Calculated properties

phonons alone in r2SCAN, at 300 K predicts that Ti2C (Fd-3m) has an electron λ_mfp (300 K, r2SCAN, any SOC correction applied) of 9.5 nm and a phonon-limited electrical resistivity at 300 K (r2SCAN, including any spin-orbit correction) of 27.23 uOhm cm.

HSE06 gives rubidium lutetium beryllium fluoride (RbLuBeF6) (P21/m) an optical dielectric constant of 2.10, a min. optical phonon freq. (Γ point) of 69 cm-1 and a frequency of the highest optical mode at the Γ point (LO–TO splitting included) of 919 cm-1.

r2SCAN gives intermetallic LaNi2Sn2 (I4/mmm) an average volume per atom of 20.8 A^3/atom.

Boltzmann equation in the hybrid HSE06 predicts that Zn4MnSe4S (Imm2) (remark: without scattering by spins) has a max-to-min anisotropy ratio of the phonon thermal conductivity at 300 K from HSE06 BTE calculations of 1.31, a smallest principal value of the HSE06 BTE lattice thermal conductivity tensor at 300 K of 10.50 W m-1 K-1 and a directionally averaged HSE06 κ_L at 300 K of 12.26 W m-1 K-1.

r2SCAN gives niobium carbide (Nb3C2) (Fddd) an E_f of -0.63 eV atom⁻¹.

Boltzmann equation in r2SCAN+rVV10 predicts that Sr2TeCl2 (P-3m1) has a wave-like tunneling fraction of the lattice thermal conductivity at 300 K from r2SCAN with van der Waals corrections of 4.00 %, a κ_ph anisotropy ratio (max/min, 300 K, r2SCAN-BTE) of 1.13, a worst-direction phonon thermal conductivity k_ph at 300 K (Boltzmann transport, r2SCAN) of 2.77 W m-1 K-1, a mean fractional phonon linewidth ⟨Γ/ω⟩ at T = 300 K from vdW-corrected r²SCAN of 2.2 % and a r2SCAN BTE lattice thermal conductivity at 300 K, averaged over x, y and z of 2.89 W m-1 K-1.

r2SCAN predicts that niobium silicide (Nb3Si2) (P4/mbm) has a magnetic moment per atom of 0.00 μB per atom.

r2SCAN+U, with HSE06's ε∞ predicts that CoSb2O6 (cobalt(II) antimonate) (P42/mnm) has a low-frequency dielectric constant of 10.4.

r2SCAN gives Fe7Co (Im-3m) a magnetic moment per atom of 2.52 μB per atom.

linear response in r2SCAN gives titanium niobium carbide (Ti5NbC5) (C2/m) an electron-phonon interaction constant λ of 0.31.

r2SCAN predicts that the (301) facet of rubidium indium telluride (RbInTe2) (I4/mcm) has a surface energy γ of 0.25 J/m2.

r2SCAN gives the (10-1) facet of Au(NO2)(NO3)4 (nitryl tetranitratoaurate) (P21/c) a surface energy γ of 0.13 J/m2.

r2SCAN+rVV10 gives the (310) facet of sodium indium telluride (NaInTe2) (I4/mcm) a surface energy γ of 0.38 J/m2.

r2SCAN gives strontium tungsten nitride (Sr3WN3) (P63/m) an average volume per atom of 20.8 A^3/atom.

r2SCAN gives Cd2SiO4 (Pnma) an aa component of the lattice thermal conductivity tensor at 300 K (BTE with r2SCAN force constants) of 1.81 W m-1 K-1, a κ_lat,b (300 K, BTE, r2SCAN) of 2.39 W m-1 K-1, a κ_ph ∥ c (300 K, BTE, r2SCAN) of 1.74 W m-1 K-1, a thermal-conductivity-weighted median phonon mean free path at 300 K from r2SCAN BTE calculations of 38.8 nm, a direction-averaged phonon thermal conductivity of the isotopically pure crystal at 300 K from the Boltzmann transport equation with r2SCAN of 1.99 W m-1 K-1 and a 4ph scattering rate Γ_4ph normalised by the total rate for heat-carrying modes at 300 K (BTE with r2SCAN force constants) of 24.9 %.

isotropic Eliashberg theory in r2SCAN gives barium indium germanide (Ba2In7Ge) (P4mm) a superconducting critical temperature T_c (isotropic Migdal–Eliashberg, r2SCAN) of 0.6 K.

r2SCAN+rVV10 predicts that CuGeSiP3 (Cc) has an average volume per atom of 18.3 A^3/atom.

r2SCAN gives the (023) facet of titanium beryllium nitride (Ti4BeN2) (Cmcm) a surface energy γ of 2.40 J/m2.

HSE06 predicts that copper zirconium selenide (Cu2ZrSe3) (C2/m) has an E_f of -0.93 eV atom⁻¹.

r2SCAN gives Sr3Rh2Sb2 (Pbcm) a magnetic moment per atom of 0.00 μB per atom.

r2SCAN+rVV10 predicts that BaSCl (Immm) has a magnetic moment per atom of 0.00 μB per atom.

r2SCAN, at 0 K, by one route predicts that CsNbWO6 (Ima2) has a P_s of 37.9 μC/cm².

r2SCAN gives Ra3GaSbO7 (I4mm) an average volume per atom of 16.0 A^3/atom.

r2SCAN, from the optical spectrum predicts that intermetallic YCuSn2 (P4/nmm) has a ħω_p (Drude) of 4.94 eV.